Simulation summary

Crystal & Symmetry & System & Theory & Remark & Mean electronic relative permittivity & Long-wavelength refractive index (mean over directions) \\
\hline
Mg2Cd2Hg2Te3S3 & C2 & - & GGA-PBEsol & doubtful & 8.188 & 2.861 \\
tetragonal TcKRb2O4 & I-4, #82 & under 10 GPa & HLE16 & doubtful & 3.011 & 1.735 \\
monoclinic ZnMg5Se6 & Cm, #8 & - & r2SCAN meta-GGA & - & 4.549 & 2.133 \\
CdGa2O4 & P-42m & +2.4% biaxial strain in the (001) plane, other dimensions held & DFT-LDA & doubtful & 4.104 & 2.026 \\